Sr3CuMnO6 (strontium copper manganese oxide) [C2/c]; r2SCAN+U; magnitude of CQ(Mn): 27.0 MHz; highest zero-field quadrupole resonance frequency of the Mn nuclei: 7.76 MHz
CuTi2O5 [C2/c]; r2SCAN+U; magnitude of CQ(Ti): 13.8 MHz; highest zero-field quadrupole resonance frequency of the Ti nuclei: 2.95 MHz
MgCuZn [P-4m2]; DFT-r2SCAN; magnitude of CQ(Zn): 10.4 MHz; highest zero-field quadrupole resonance frequency of the Zn nuclei: 3.08 MHz
CsK2BiI6 [R3]; r2SCAN+rVV10; magnitude of CQ(Bi): 12.3 MHz; highest zero-field quadrupole resonance frequency of the Bi nuclei: 2.04 MHz
MgGeBr4 [C2/m]; r2SCAN+rVV10; magnitude of CQ(Ge): 4.07 MHz; highest zero-field quadrupole resonance frequency of the Ge nuclei: 0.679 MHz
ThCr2Si2-type PrNi2As2; DFT-r2SCAN; magnitude of CQ(As): 115 MHz; highest zero-field quadrupole resonance frequency of the As nuclei: 57.3 MHz
Sr2Ni4SbAs3 [P-4m2]; DFT-r2SCAN; magnitude of CQ(Sb): 313 MHz; highest zero-field quadrupole resonance frequency of the Sb nuclei: 93.9 MHz
LaCuGa5 intermetallic [P4/mmm]; DFT-r2SCAN; magnitude of CQ(Cu): 4.35 MHz; highest zero-field quadrupole resonance frequency of the Cu nuclei: 2.18 MHz